Calculated properties

HfZr2Ag(1 1 0) surface in P4/mmm, 11.1 Å slab by SCAN+rVV10 (remark: doubtful: it includes the strain energy of another functional's geometry) => surface energy γ 1.92 J m-2
beta-Mg2Si, Zr substituting for Mg (Zr_Mg), 2.5% Zr doping by DD-PBE0 (remark: doubtful: a hybrid seldom loses a moment, so this one has probably kept a false state from its start) => calculated largest energy gap near the Fermi level 0.419 eV, net magnetic moment of the simulation cell (spin only) 0.000 Bohr magnetons, maximum spin magnetic moment on a single atom 0.000 Bohr magnetons [lab value: undoped Mg2Si (antifluorite, Fm-3m): band gap = 0.78 eV]
Mo3VS5Se3 in P3m1, neutral Mo vacancy defect (Va_Mo) (site 3 of 3), supercell of 36 atoms by rVV10 => density of states within about 0.4 eV of the Fermi energy 0.329 states/eV per atom, spin polarization near the Fermi level -12.24 %, net magnetic moment of the simulation cell (spin only) 2.607 Bohr magnetons, maximum spin magnetic moment on a single atom 0.789 Bohr magnetons
Pt2Co3Ru3Al8 in I4/mmm by r²SCAN => cell volume per atom 12.8 Å³/atom
Ga6Te5Se, Hg substituting for Ga (site 2 of 6) in a sheet, 1 in 18 by HISS => calculated largest energy gap near the Fermi level 1.565 eV, net magnetic moment of the simulation cell (spin only) 1 Bohr magnetons, maximum spin magnetic moment on a single atom 0.148 Bohr magnetons
Ga5PAs3Sb(11-20) surface in R3m, 6.1 Å slab by HSE => EA 4.59 eV
NbNi2Si2(1 0 0) surface in I4/mmm, 3.6 Å slab by r²SCAN => mean NN distance 2.280 Å, vertical distance between the film's topmost and bottommost nuclei 2.175 Å, minimum atomic pair distance r_min 2.209 Å
InSb2Se3 in P-3m1 by vdW-DF-cx => calculated energy separation between the highest filled and lowest empty states 0.000 eV